{"compound": "Ru5V4Sc(110) slab", "space_group": "#123", "system": "8.5 Å thick film", "method": "DFT (r2SCAN)", "surface energy [J/m2]": 2.32}
{"compound": "Ir2UGe2(100) slab", "space_group": "#129", "system": "8.3 Å thick film", "method": "hybrid DFT (HSE06)", "remark": "not the ground state; doubtful: it includes the strain energy of another functional's geometry", "surface energy [J/m2]": 1.56}
{"compound": "β-cristobalite-type germanium dioxide(110) slab", "space_group": "#122", "system": "7.2 Å thick film", "method": "SevenNet-0 (machine-learned potential)", "surface energy [J/m2]": 1.33}
{"compound": "ilmenite-type ZnSnO3", "space_group": "R-3", "system": "(10-11) surface, 8.7 Å film", "method": "DFT-PBEsol", "surface energy [J/m2]": 1.71}
{"compound": "CrV4(10-11) slab", "space_group": "#166", "system": "13.8 Å thick film", "method": "HSEsol", "remark": "doubtful: it includes the strain energy of another functional's geometry", "surface energy [J/m2]": 3.17}
{"compound": "Al3CuCa2(10-10) slab", "space_group": "#194", "system": "14.5 Å thick film", "method": "SCAN+rVV10", "remark": "doubtful: it includes the strain energy of another functional's geometry", "surface energy [J/m2]": 1.02}
{"compound": "manganese(II) nitride(0001) slab", "space_group": "#167", "system": "6.8 Å thick film", "method": "PET-OMat-S (machine-learned potential)", "surface energy [J/m2]": 1.33}
{"compound": "Ti2HfC(100) slab", "space_group": "#65", "system": "4.6 Å thick film", "method": "BLYP", "remark": "doubtful: it includes the strain energy of another functional's geometry", "surface energy [J/m2]": 1.55}
{"compound": "cesium hexachlorocerate(IV)", "space_group": "#164", "system": "(0001) slab, 12.0 Å thick film", "method": "N12-SX", "remark": "doubtful: it includes the strain energy of another functional's geometry", "surface energy [J/m2]": 0.05}
{"compound": "CoRh(110) slab", "space_group": "#123", "system": "9.2 Å thick film", "method": "DFT (r2SCAN)", "surface energy [J/m2]": 2.25}
{"compound": "Ni3Mn(0001) slab", "space_group": "#166", "system": "10.1 Å thick film", "method": "hybrid DFT (HSE06)", "remark": "doubtful: it includes the strain energy of another functional's geometry", "surface energy [J/m2]": 1.65}
{"compound": "PtY5Te4(110) slab", "space_group": "#139", "system": "6.0 Å thick film", "method": "DFT (r2SCAN)", "surface energy [J/m2]": 0.49}
{"compound": "thorium disulfide(110) slab", "space_group": "#225", "system": "11.7 Å thick film", "method": "hybrid DFT (HSE06)", "surface energy [J/m2]": 0.70}
{"compound": "Al2Ag2Sr(110) slab", "space_group": "#129", "system": "4.4 Å thick film", "method": "HSE12s", "remark": "doubtful: it includes the strain energy of another functional's geometry", "surface energy [J/m2]": 0.84}
{"compound": "La3Pt2In3", "space_group": "P-62m", "system": "(10-10) surface, 20.2 Å film", "method": "DFT-PBEsol", "surface energy [J/m2]": 1.21}
{"compound": "PtGe2", "space_group": "Fm-3m", "system": "(311) surface, 9.0 Å film", "method": "r²SCAN+SOC", "surface energy [J/m2]": 0.93}